Simulation summary

We ran r2SCAN molecular dynamics on the recoil ejection of Si(OH) from the surface of α-quartz SiO2(10-10) with 7.6 vicinal silanols per nm² (Si(OH) launched outward along the surface normal with 26.13 eV, all its atoms at one velocity, 3 Si-O surface bonds, Si 1.35 Å below the highest atom, 1.31 nm² cell at 0 K, single run, the outgoing fragment being the kicked atoms with any ligands still hanging on, minus any that broke away) and found that its maximum restoring force on the departing fragment is 10.73 eV/Å and its rise of the leaving fragment at the point of greatest force pulling it back is 1.03 Å.
We ran r2SCAN molecular dynamics on the recoil ejection of Hf(OH) from the surface of a-HfO2 with an areal OH density of 6.7 nm⁻² (Hf(OH) launched outward along the surface normal with 14.71 eV, all its atoms at one velocity, 6 Hf-O surface bonds, Hf 2.22 Å below the highest atom, 1.19 nm² cell at 0 K, single run, the outgoing fragment being the kicked atoms with any ligands still hanging on, minus any that broke away) (remark: may be off, as the trajectory didn't conserve energy well; a learned potential made the glass) and found that its maximum restoring force on the departing fragment is 6.88 eV/Å and its rise of the leaving fragment at the point of greatest force pulling it back is 2.63 Å.